Simulation summary

- FeCoSi, (010) slab, approximately 7 Å thick: BEEF-vdW WF 5.06 eV
- PtNi3Al6 [No. 156], (11-20) surface, 6.1 Å slab: DFT-HSE06 computed band gap 0.00 eV
- C54 titanium digermanide, (010) surface, 10.7 Å slab: WC (remark: doubtful: it includes the strain energy of another functional's geometry) surface energy per unit area 1.51 J m⁻²
- Sr3ScRhO6 [No. 167], Ag_Sr center, substituted fraction x = 1/12: DFT-HSE06 computed largest spacing between adjacent energy levels near the Fermi level 3.458 eV, computed HOMO-LUMO gap 0.081 eV, cell spin magnetic moment 1 Bohr magnetons, highest spin moment of any atom 0.274 Bohr magnetons